Crystal & Space group & Case & Functional & Result & experimental value \\
\hline
LaTiAsO6 & P312 & on the lattice of LaTiSbO6 & PBE & lowest optical phonon at the zone centre (negative if imaginary) 83.69 cm⁻¹; mean electronic relative permittivity 4.824; long-wavelength refractive index (mean over directions) 2.196; birefringence (extraordinary less ordinary index) -0.268 & - \\
zirconia (ZrO$_{2}$) & P4$_{2}$/nmc, tetragonal & -2% biaxial strain parallel to (110) & PBEsol & lowest optical phonon at the zone centre (negative if imaginary) 138.5 cm⁻¹; mean electronic relative permittivity 5.652; long-wavelength refractive index (mean over directions) 2.377 & ZrO2 (tetragonal, P42/nmc): refractive index 2.05 (film, visible region, approximate); unstrained ZrO2 (tetragonal, P42/nmc): electronic permittivity 4.9 (average over directions) \\
L12 Ni3Ge & Pm-3m & on the lattice of Ni3Si & PBE & lowest optical phonon at the zone centre (negative if imaginary) 185.5 cm⁻¹ & - \\
InGaS2 & P-3m1 & on the lattice of InGaSe2 & r2SCAN+rVV10 & lowest optical phonon at the zone centre (negative if imaginary) 17.76 cm⁻¹ & - \\
CaZnSn$_{2}$O$_{6}$ & R3, rhombohedral & - & rigid-ion Morse (force field) & lowest optical phonon at the zone centre (negative if imaginary) 122.6 cm⁻¹ & - \\
molybdenum ditelluride (MoTe$_{2}$) & - & 2D form & RPBE & lowest optical phonon at the zone centre (negative if imaginary) 107.0 cm⁻¹ & - \\
In$_{3}$GaSe$_{4}$ & I$\bar{4}$2m, tetragonal & in the unit cell of In$_{3}$GaTe$_{4}$ & PBEsol & lowest optical phonon at the zone centre (negative if imaginary) -40.20 cm⁻¹ & - \\
ZrSnSe3Te & - & sheet, +1.5% biaxial strain in its plane & PET-OMAD-S (machine-learned potential) & lowest optical phonon at the zone centre (negative if imaginary) 39.82 cm⁻¹ & - \\